Computed values

diffusion of the pair of substitutional Cu and a vacancy on Ru sites along the Σ3 (111)[1-10] symmetric tilt grain boundary in CsCl-type RuAl was studied in r2SCAN (remark: not checked against measurements), where its energy change on moving the defect from bulk RuAl to the boundary (negative if energetically favourable) equals -0.85 eV.